Calculated properties

Formula	Symmetry	System	Functional	Remark	Formation energy relative to that of Ga's most stable site (extreme Co-rich limit, where a native defect costs no energy) [eV]	Formation energy relative to that of Ga's most stable site (extreme Si-rich limit, where a native defect costs no energy) [eV]	Formation energy relative to that of Ga's most stable site (chemical potentials midway between their two extremes) [eV]
CoSi	P2₁3	Ga incorporated on the Co sublattice	RPBE	not checked against measurements; may not be converged with the cell's size	3.84	0.39	2.12